Computed values

According to SOGGA, InGa6As6Sb (R3m, No. 160) (at 8 GPa) (remark: doubtful: the gap is so narrow that the bands may be crossed or inverted) has a theoretical band gap of 0.10 eV.
At the r2SCAN meta-GGA level, NbVO5 (P4/nmm, No. 129) (+2% uniaxial strain along [001]) (remark: doubtful) shows a hole mass (harmonic mean over directions) of 2.099 m_e.
According to HSE06 hybrid DFT, Sr2SnIrO6 (C2/m) has a formation energy of -1.92 eV/atom.
At the r2SCAN meta-GGA level, BaSrHfS4 (Cmmm, No. 65) shows a volume of 26.7 Å³/atom.
At the DFT (PBEsol) level, Zr2PbB (R-3m, No. 166) shows a formation energy of -0.54 eV/atom.
According to DD-r2SCANH, BaPb2Te3 (P-3m1, No. 164) (+1% biaxial strain in the (0001) plane, other dimensions held) has a theoretical band gap of 1.84 eV.
According to PET-MAD-S 1.6 (machine-learned potential), InAl3Sb3As (P3m1, No. 156) (+2% biaxial strain in the (11-20) plane, other dimensions held) has an energy relative to the unstrained cell of 8.829 meV/atom and a mean in-plane stress, positive in tension of 2.351 GPa.
At the SevenNet-0 (machine-learned potential) level, TaW4Ru4 (I4/mmm, No. 139) shows a formation energy of -0.17 eV/atom.